When the silver indium gallium selenide Ag3InGa2Se6 (C2/m) (+4.5% strain applied along the [100] axis) is calculated with r²SCAN (remark: doubtful: the cells may differ in a second way, such as a distortion that only some of them made, so their differences needn't come from the stated change), the lattice constant b is 11.34 Å, the lattice constant c is 6.845 Å, the mean distance to the nearest neighbour is 2.616 Å, the shortest distance from Ag to its first shell of neighbours is 2.625 Å, the longest distance from Ag to its first shell of neighbours is 3.030 Å and the mean transverse strain is -0.924 %.